DFT results

AgAlS2 (Pna21) by optB88-vdW (remark: doubtful: it includes the strain energy of another functional's geometry) => formation energy from the elements -1.0 eV per atom
Sn2Ge2S3Se5 (Pm), sheet, 1 layer by rVV10 => formation energy from the elements -0.2 eV per atom
Y3As2Bi (P-3m1, #164) by r2SCAN+SOC (remark: doubtful: it includes the strain energy of another functional's geometry) => formation energy from the elements -1.6 eV per atom
CoAgK2H6 (P-3m1, #164) by r2SCAN+rVV10 => formation energy from the elements -0.2 eV per atom
Al4InRh5 (P4/mmm, #123) by PET-OMat-S (machine-learned potential) => formation energy from the elements -0.9 eV per atom
Pd2PtNi7Ru2 (I4mm, #107) by PET-OMat-S (machine-learned potential) => formation energy from the elements 0.1 eV per atom
Mn4CuAl5 (P4/mmm) by MACE-MPA-0 (machine-learned potential) => formation energy from the elements -0.3 eV per atom
BaTeSe2 (P4mm, #99) by HSE => formation energy from the elements -1.1 eV per atom
SnV2O6 (Cm, #8) by GGA-PBEsol => formation energy from the elements -2.1 eV per atom
La2Y2Sb3Bi (I4/mmm) by r²SCAN => formation energy from the elements -1.4 eV per atom
Zn2Cd3S3Te2 (Cm, #8) by PET-OMat-S (machine-learned potential) => formation energy from the elements -0.6 eV per atom
CdZn2Se2Te (P3m1) by rev-vdW-DF2 (remark: doubtful: it includes the strain energy of another functional's geometry) => formation energy from the elements -0.5 eV per atom
Ag2Al2STe3 (C2) by PET-OMAD-S (machine-learned potential) => formation energy from the elements -0.4 eV per atom
CsK5H4F2 (C2/m) by r²SCAN => formation energy from the elements -1.1 eV per atom
Al2Cu4Ti3 (P-3m1, #164) by GGA-PBEsol => formation energy from the elements -0.3 eV per atom
Ti2MoCu (P4/mmm) by vdW-DF2 (remark: doubtful: it includes the strain energy of another functional's geometry) => formation energy from the elements -0.1 eV per atom
Mg3SiS (Imma, #74) by GGA-PBEsol => formation energy from the elements -0.5 eV per atom
Zn2Ni3Ti (P4/mmm, #123) by OFR2 (remark: doubtful: it includes the strain energy of another functional's geometry) => formation energy from the elements -0.3 eV per atom
In2GeSTe2 (I4mm, #107) by PET-OMAD-S (machine-learned potential) => formation energy from the elements -0.3 eV per atom
Cu2GeTe3 (Imm2) by r²SCAN => formation energy from the elements -0.1 eV per atom; vs lab value: Cu2GeTe3 (phase not stated): formation enthalpy = -92 kJ/mol (298 K, EMF)
AlNb6Si2C3 (Cmcm, #63) by GGA-PBEsol => formation energy from the elements -0.6 eV per atom
InCdRbI4Br2 (C2, #5) by DFT-LDA (remark: doubtful: it relaxed to a cell whose proportions differ from the given one's by over 8%) => formation energy from the elements -1.3 eV per atom
AlIn4P2As3 (Cm, #8) by GGA-PBEsol => formation energy from the elements -0.2 eV per atom
Al2Ga3InP6 (C2, #5) by BEEF-vdW (remark: doubtful: it includes the strain energy of another functional's geometry) => formation energy from the elements -0.5 eV per atom
ZrHfAsP (P-3m1, #164) by r²SCAN => formation energy from the elements -1.4 eV per atom
Zn2Ag2CaBa (P-3m1, #164) by r²SCAN => formation energy from the elements -0.3 eV per atom
FeSrO2Cl (C2/m, #12) by DFT-LDA (remark: not the ground state; doubtful: it includes the strain energy of another functional's geometry) => formation energy from the elements -2.3 eV per atom
BiLaCs2Se4 (P2/m, #10) by WC => formation energy from the elements -1.3 eV per atom
Mg2Sr3BaS4Br4 (Amm2, #38) by PET-MAD-S 1.6 (machine-learned potential) => formation energy from the elements -2.2 eV per atom
CoNbTe2 (P3m1, #156), two-dimensional (2D) nanosheet, 1 layer by r2SCAN+D3(BJ) => formation energy from the elements -0.3 eV per atom
GaNi2Ge2 (Pmmn, #59) by DFT-LDA (remark: doubtful: it includes the strain energy of another functional's geometry) => formation energy from the elements -0.2 eV per atom
In2Sn (C2/m) by SevenNet-0 (machine-learned potential) => formation energy from the elements 0.0 eV per atom